Computed values

a Si vacancy with added 4 H near the interface of HfO2/SiO2 on Si(001), 3.0 Å into the Si from interface 1, the upper (001) face of Si against SiO2
functional: HSE06
remark: one site in one model; a nearby site is lower; a lower state of another sort isn't counted; not checked against measurements
E_bind(4 H) referenced to free atoms, positive for binding, q = 0 for both initial and final states: 12.38 eV
energy to remove 4 H atoms to the free-atom limit, Fermi level at the top of the Si valence band: 12.28 eV
binding energy relative to 4 atomic H (positive if bound), Fermi level at the center of the Si bandgap: 12.38 eV